{"formula": "zinc-blende-type Al0.75Sc0.25N alloyed with Lu at a cation fraction of 4.17%", "case": "zero stress, one Al34Sc12Lu2N48 special quasirandom structure (SQS)", "xc": "LDA", "remark": "not checked against measurements", "energy relative to the wurtzite phase [meV per formula unit]": 108.4}
{"formula": "zinc blende GaN co-doped with 25% Mg and 25% Hf on the cation sites", "case": "zero stress, one Ga24Mg12Hf12N48 special quasirandom structure (SQS)", "xc": "r²SCAN", "remark": "not checked against measurements", "energy relative to the wurtzite phase [meV per formula unit]": 56.5}
{"formula": "rocksalt AlN co-doped with 8.33% Be on the cation sublattice and 8.33% O on the anion sublattice", "case": "zero stress, one Al44Be4N44O4 special quasirandom structure (SQS)", "xc": "HSE06 on r2SCAN+rVV10 geometries", "remark": "the same calculation in r2SCAN+rVV10 missed its lab check", "energy relative to the wurtzite phase [meV per formula unit]": 300.1}
{"formula": "halite-type ZnO with calcium replacing 50% of the host cations", "case": "zero stress, one Zn24Ca24O48 special quasirandom structure (SQS)", "xc": "r²SCAN", "remark": "the same calculation in r2SCAN+rVV10 missed its lab check", "energy relative to the wurtzite phase [meV per formula unit]": -21.4}
{"formula": "zinc-blende-type AlN alloyed with Sc at a cation fraction of 25%", "case": "zero stress, one Al36Sc12N48 special quasirandom structure (SQS)", "xc": "r²SCAN", "remark": "not checked against measurements", "energy relative to the wurtzite phase [meV per formula unit]": 110.2}
{"formula": "(Mg, Hf) co-doped layered hexagonal GaN with 4.17% Mg and 4.17% Hf on the cation sites, layers held flat", "case": "zero stress, one Ga44Mg2Hf2N48 special quasirandom structure (SQS)", "xc": "PBEsol", "remark": "not checked against measurements", "energy relative to the wurtzite phase [meV per formula unit]": 396.3}
{"formula": "halite-type GaN with lutetium replacing 4.17% of the host cations", "case": "zero stress, one Ga46Lu2N48 special quasirandom structure (SQS)", "xc": "r2SCAN+rVV10", "remark": "this method missed its lab check", "energy relative to the wurtzite phase [meV per formula unit]": 818.7}
{"formula": "zinc-blende-type ZnO alloyed with Ca at a cation fraction of 8.33%", "case": "zero stress, one Zn44Ca4O48 special quasirandom structure (SQS)", "xc": "r²SCAN", "remark": "not checked against measurements", "energy relative to the wurtzite phase [meV per formula unit]": 24.2}
{"formula": "(Li, Ti) co-doped layered hexagonal AlN with 4.17% Li and 8.33% Ti on the cation sites, layers held flat", "case": "zero stress, one Al42Ti4Li2N48 special quasirandom structure (SQS)", "xc": "PBEsol", "remark": "not checked against measurements", "energy relative to the wurtzite phase [meV per formula unit]": 104.9}
{"formula": "zinc blende ZnO co-doped with 4.17% Na and 4.17% Sc on the cation sites", "case": "zero stress, one Zn44Na2Sc2O48 special quasirandom structure (SQS)", "xc": "r2SCAN+rVV10", "remark": "not checked against measurements", "energy relative to the wurtzite phase [meV per formula unit]": 31.0}
{"formula": "zinc-blende-type AlN alloyed with Sc at a cation fraction of 16.7%", "case": "zero stress, one Al40Sc8N48 special quasirandom structure (SQS)", "xc": "r2SCAN+rVV10", "remark": "not checked against measurements", "energy relative to the wurtzite phase [meV per formula unit]": 95.6}
{"formula": "layered hexagonal (held flat) AlN with B on 16.7% of the cation sites and Y on 16.7% of the cation sites", "case": "stress-free, one quasi-random Al32B8Y8N48 cell", "xc": "HSE06 on r2SCAN+rVV10 geometries", "remark": "not checked against measurements", "energy relative to the wurtzite phase [meV per formula unit]": 264.3}
{"formula": "zinc blende GaN with Sc on 12.5% of the cation sites", "case": "stress-free, one quasi-random Ga42Sc6N48 cell", "xc": "r2SCAN+rVV10", "remark": "not checked against measurements", "energy relative to the wurtzite phase [meV per formula unit]": 28.8}
{"formula": "halite-type Al0.67Sc0.33N with lutetium replacing 16.7% of the host cations", "case": "zero stress, one Al24Sc16Lu8N48 special quasirandom structure (SQS)", "xc": "PBEsol", "remark": "the same calculation in r2SCAN+rVV10 missed its lab check", "energy relative to the wurtzite phase [meV per formula unit]": -7.3}
{"formula": "halite-type AlN with chromium replacing 4.17% of the host cations", "case": "zero stress, one Al46Cr2N48 special quasirandom structure (SQS)", "xc": "HSE06 on r2SCAN+rVV10 geometries", "remark": "the same calculation in r2SCAN+rVV10 missed its lab check", "energy relative to the wurtzite phase [meV per formula unit]": 210.7}
{"formula": "rock salt Zn0.67Mg0.33O with Y on 4.17% of the cation sites and compensating vacancies on 2.08% of the cation sites", "case": "stress-free, one quasi-random Zn29Mg16Y2O48 cell", "xc": "LDA", "remark": "the same calculation in r2SCAN+rVV10 missed its lab check", "energy relative to the wurtzite phase [meV per formula unit]": 16.2}
{"formula": "rock salt GaN with Si on 12.5% of the cation sites and compensating vacancies on 4.17% of the cation sites", "case": "stress-free, one quasi-random Ga40Si6N48 cell", "xc": "PBEsol", "remark": "the same calculation in r2SCAN+rVV10 missed its lab check", "energy relative to the wurtzite phase [meV per formula unit]": 735.5}
{"formula": "zinc blende AlN co-doped with 4.17% Be and 4.17% Hf on the cation sites", "case": "zero stress, one Al44Be2Hf2N48 special quasirandom structure (SQS)", "xc": "HSE06 on r2SCAN+rVV10 geometries", "remark": "not checked against measurements", "energy relative to the wurtzite phase [meV per formula unit]": 66.8}
{"formula": "zinc blende AlN co-doped with 16.7% Ca and 8.33% V on the cation sites", "case": "zero stress, one Al36Ca8V4N48 special quasirandom structure (SQS)", "xc": "r²SCAN", "remark": "not checked against measurements; a structure has almost no gap, so the k-mesh may be too coarse", "energy relative to the wurtzite phase [meV per formula unit]": 110.2}
{"formula": "layered hexagonal (held flat) ZnO with uncompensated vacancies on 4.17% of the O sites", "case": "stress-free, Zn48O46 cell", "xc": "r²SCAN", "remark": "not checked against measurements", "energy relative to the wurtzite phase [meV per formula unit]": 127.5}
{"formula": "Al0.83Sc0.17N:La (16.7 cat%), layered hexagonal structure with the layers fixed flat", "case": "zero stress, one Al32Sc8La8N48 special quasirandom structure (SQS)", "xc": "r2SCAN+rVV10", "remark": "not checked against measurements", "energy relative to the wurtzite phase [meV per formula unit]": 216.4}
{"formula": "zinc blende GaN co-doped with 25% Ca and 25% Zr on the cation sites", "case": "zero stress, one Ga24Ca12Zr12N48 special quasirandom structure (SQS)", "xc": "r2SCAN+rVV10", "remark": "not checked against measurements", "energy relative to the wurtzite phase [meV per formula unit]": 111.4}
{"formula": "cubic zinc-blende (F-43m) Al0.75Sc0.25N with 6.25% O on the anion sublattice and compensating cation vacancies on 2.08% of cation sites", "case": "zero stress, one Al35Sc12N45O3 special quasirandom structure (SQS)", "xc": "r²SCAN", "remark": "not checked against measurements", "energy relative to the wurtzite phase [meV per formula unit]": 115.0}
{"formula": "layered hexagonal (held flat) AlN with Zn on 6.25% of the cation sites and Mo on 2.08% of the cation sites", "case": "stress-free, one quasi-random Al44Zn3MoN48 cell", "xc": "LDA", "remark": "not checked against measurements", "energy relative to the wurtzite phase [meV per formula unit]": 170.5}
{"formula": "rocksalt Al0.67Sc0.33N co-doped with 8.33% Ca on the cation sublattice and 8.33% O on the anion sublattice", "case": "zero stress, one Al28Sc16Ca4N44O4 special quasirandom structure (SQS)", "xc": "r2SCAN+rVV10", "remark": "this method missed its lab check", "energy relative to the wurtzite phase [meV per formula unit]": 127.0}
{"formula": "Al0.67Sc0.33N:Lu (2.08 cat%), layered hexagonal structure with the layers fixed flat", "case": "zero stress, one Al31Sc16LuN48 special quasirandom structure (SQS)", "xc": "r2SCAN+rVV10", "remark": "not checked against measurements", "energy relative to the wurtzite phase [meV per formula unit]": 72.8}
{"formula": "(Zn, Hf) co-doped layered hexagonal AlN with 8.33% Zn and 8.33% Hf on the cation sites, layers held flat", "case": "zero stress, one Al40Zn4Hf4N48 special quasirandom structure (SQS)", "xc": "LDA", "remark": "not checked against measurements", "energy relative to the wurtzite phase [meV per formula unit]": 151.5}
{"formula": "calcium-substituted bulk AlN in the graphite-like hexagonal phase (sheets held planar, 18.8% of cations substituted, compensated by removing 6.25% of the nitrogen)", "case": "zero stress, one Al39Ca9N45 special quasirandom structure (SQS)", "xc": "r2SCAN+rVV10", "remark": "not checked against measurements", "energy relative to the wurtzite phase [meV per formula unit]": 177.8}
{"formula": "halite-type Al0.83Sc0.17N with indium replacing 2.08% of the host cations", "case": "zero stress, one Al39Sc8InN48 special quasirandom structure (SQS)", "xc": "LDA", "remark": "the same calculation in r2SCAN+rVV10 missed its lab check", "energy relative to the wurtzite phase [meV per formula unit]": 124.5}
{"formula": "halite-type Al0.67Sc0.33N with indium replacing 2.08% of the host cations", "case": "zero stress, one Al31Sc16InN48 special quasirandom structure (SQS)", "xc": "r2SCAN+rVV10", "remark": "this method missed its lab check", "energy relative to the wurtzite phase [meV per formula unit]": 114.5}
{"formula": "(Mg, Zr) co-doped layered hexagonal GaN with 25% Mg and 25% Zr on the cation sites, layers held flat", "case": "zero stress, one Ga24Mg12Zr12N48 special quasirandom structure (SQS)", "xc": "HSE06 on r2SCAN+rVV10 geometries", "remark": "not checked against measurements", "energy relative to the wurtzite phase [meV per formula unit]": 122.9}
{"formula": "rock salt AlN with Mg on 25% of the cation sites and Zr on 25% of the cation sites", "case": "stress-free, one quasi-random Al24Mg12Zr12N48 cell", "xc": "LDA", "remark": "the same calculation in r2SCAN+rVV10 missed its lab check", "energy relative to the wurtzite phase [meV per formula unit]": -36.3}